## KZrS2 [R-3m]
r2SCAN+rVV10 results
magnetic moment: 0.00 μB/atom

## La<sub>2</sub>Ni<sub>4</sub>Zn<sub>5</sub> [Fmmm], (130) facet, spin polarisation off
r2SCAN results
work function: 3.33 eV